{"formula": "Ag2TeS", "sg": "P21, No. 4", "xc": "DFT-HSE06", "computed electronic band gap [eV]": 1.18}